Calculated properties

When AlLiSe4Ti [No. 82] is calculated with PBEsol+DMFT, the max. long-lived d moment (PM state) is 0.000 μ_B and the largest instantaneous d-electron local moment is 1.476 μ_B.